association complex formed by ScH2Br and SiH4 in the gas phase before they exchange ligands to yield ScH3 and SiH3Br, spin multiplicity 1 by ωB97X-D3(BJ) -> scissile Sc–Br bond distance 2.45 Å, Mayer bond order of the Sc–Br bond broken in the reaction 1.00, scissile Si–H bond distance 1.51 Å, Mayer bond order of the Si–H bond broken in the reaction 0.78, d(Sc–H) for the bond formed by the reaction 2.21 Å, Sc–H Mayer BO (bond made in the reaction) 0.17
insertion ScBr3(g) + SiHCl(g) → Sc(SiHBrCl)Br2(g) by ωB97X-D3(BJ) (remark: a species has a lower isomer; the bond is only partly broken in the product) -> scandium–bromine distance across the broken bond in the product 2.59 Å, Mayer's bond order for the ruptured scandium-bromine bond in the reaction product 0.60, length of the new scandium–silicon bond in the reaction product 2.62 Å, Mayer bond order (MBO) of the newly formed Sc–Si bond in the product 0.73, length of the new silicon–bromine bond in the reaction product 2.44 Å, Mayer bond order (MBO) of the newly formed Si–Br bond in the product 0.71